formula; symmetry; system; method; remark; result
IrCo₂Al₃; P4/mmm, no. 123; -; LDA; -; "electronic density of states near the Fermi level (within about 0.4 eV) 0.399 states/eV per atom; largest on-site spin moment 0.000 μB"
LiNbO3-type LiReO₃ (112̄0); -; 7.6 Å film; HSE12; doubtful: it includes the strain energy of another functional's geometry; surface energy σ 0.82 J m⁻²